Calculations on Co-site Pt in MnCoPdNi (P4₂/mmc) (substituted fraction x = 1/8) with DFT-PBEsol yield a substitution energy of -0.77 eV.